We ran r²SCAN+D3(BJ)-ATM on the (100) surface of ZrPd2Al5 in I4/mmm (6.1 Å film) and found that its surface energy γ is 1.93 J m-2.
We ran CHGNet 0.3.0 (machine-learned potential) on the (100) surface of UNi2P2 in I4/mmm (t_film = 7.4 Å) and found that its surface energy γ is 1.03 J m-2.
We ran MACE-MPA-0 (machine-learned potential) on the (10-11) surface of Ta7Fe6 in R-3m (t_film = 4.2 Å) and found that its surface energy γ is 2.79 J m-2.
We ran optB86b-vdW on the (010) surface of SrRhBi in P21/m (11.3 Å film) (remark: doubtful: it includes the strain energy of another functional's geometry) and found that its surface energy γ is 0.98 J m-2.
When the (100) surface of Sn4GeTe5 in I4 (4.9 Å film) is calculated with r2SCAN, the surface energy γ is 0.26 J m-2.
When the (110) surface of Y2PtAl in P4/mmm (12.5 Å film) is calculated with SG4 (remark: doubtful: it includes the strain energy of another functional's geometry), the surface energy γ is 1.32 J m-2.
We ran r2SCAN on the (110) surface of V5CoPt4 in P4/mmm (t_film = 7.5 Å) and found that its surface energy γ is 2.84 J m-2.
We ran PBEsol on the (11-20) surface of SrInAlGe2 in P3m1 (6.5 Å film) and found that its surface energy γ is 0.75 J m-2.
When the (010) surface of LaCo2Zn5 in Immm (t_film = 7.2 Å) is calculated with SevenNet-l3i5 (machine-learned potential), the surface energy γ is 0.95 J m-2.
We ran MEAM (force field) on the (100) surface of MnFe3Co in Cmmm (7.9 Å film) and found that its surface energy γ is 2.19 J m-2.
We ran r2SCAN on the (11-20) surface of La2Au6Al in P-3m1 (12.5 Å film) and found that its surface energy γ is 0.92 J m-2.
We ran PET-OMat-S (machine-learned potential) on the (101) surface of Nb4WSi3 in I4/mcm (t_film = 11.2 Å) and found that its surface energy γ is 2.27 J m-2.
When the (11-20) surface of Ti4NiGaN2 in P-6m2 (4.4 Å film) is calculated with LDA (remark: doubtful: it includes the strain energy of another functional's geometry), the surface energy γ is 2.48 J m-2.
We ran MACE-MPA-0 (machine-learned potential) on the (110) surface of La2AgCu in Pmc21 (11.0 Å film) and found that its surface energy γ is 0.80 J m-2.
We ran HSE06 on the (010) surface of Cd4HgS4Te in Cm (t_film = 4.2 Å) and found that its surface energy γ is 0.24 J m-2.
When the (10-11) surface of Li2CaAg2As2 in R-3m (7.5 Å film) is calculated with PBEsol, the surface energy γ is 0.94 J m-2.
When the (10-10) surface of Nb2IrCo3 in P63/mmc (t_film = 12.3 Å) is calculated with HSE06 (remark: doubtful: it includes the strain energy of another functional's geometry), the surface energy γ is 2.73 J m-2.
We ran HSE06 on the (11-20) surface of BaGaAl in P-6m2 (4.4 Å film) (remark: doubtful: it includes the strain energy of another functional's geometry) and found that its surface energy γ is 0.73 J m-2.
When the (110) surface of Ti4FeRh in P4/mmm (8.5 Å film) is calculated with vdW-DF2 (remark: doubtful: it includes the strain energy of another functional's geometry), the surface energy γ is 1.74 J m-2.
We ran HSE06 on the (100) surface of InCu3Au4Sn4 in C2/m (13.2 Å film) (remark: doubtful: it includes the strain energy of another functional's geometry) and found that its surface energy γ is 0.66 J m-2.
When the (10-11) surface of Li2CeN2 in P-3m1 (8.0 Å film) is calculated with PET-OMat-S (machine-learned potential), the surface energy γ is 0.66 J m-2.
When the (11-20) surface of HfTaB4 in P6/mmm (t_film = 4.7 Å) is calculated with rMS-RPBEl (remark: doubtful: it includes the strain energy of another functional's geometry), the surface energy γ is 3.11 J m-2.
We ran CHGNet 0.3.0 (machine-learned potential) on the (010) surface of Na2Li2NpO5 in Cm (9.0 Å film) and found that its surface energy γ is 0.33 J m-2.
When the (100) surface of Ba4SbTe2Br in I4/mmm (t_film = 3.4 Å) is calculated with r2SCAN, the surface energy γ is 0.36 J m-2.
When the (101) surface of Rb2PdBr4Cl2 in I4/mmm (t_film = 17.6 Å) is calculated with HSE06, the surface energy γ is 0.06 J m-2.
When the (110) surface of In3NP2 in Cmc21 (t_film = 3.8 Å) is calculated with PBEsol, the surface energy γ is 0.54 J m-2.
We ran r2SCAN on the (0001) surface of MgMn2F6 in R-3 (10.1 Å film) and found that its surface energy γ is 0.15 J m-2.
When the (110) surface of Fe3Co2 in P4/mmm (5.9 Å film) is calculated with MEAM (force field), the surface energy γ is 2.43 J m-2.
When the (010) surface of Ti2W in P21/m (4.5 Å film) is calculated with r²SCAN+SOC (remark: doubtful: it includes the strain energy of another functional's geometry), the surface energy γ is 2.27 J m-2.
We ran HSE06 on the (100) surface of CaAg4Zn2 in I4/mmm (t_film = 10.4 Å) (remark: doubtful: it includes the strain energy of another functional's geometry) and found that its surface energy γ is 0.89 J m-2.
We ran HSEsol on the (100) surface of AgCuIn2Se4 in I-42m (t_film = 14.8 Å) (remark: doubtful: it includes the strain energy of another functional's geometry) and found that its surface energy γ is 0.86 J m-2.
We ran r2SCAN on the (110) surface of full-Heusler Ba2AuSb (t_film = 8.6 Å) and found that its surface energy γ is 0.50 J m-2.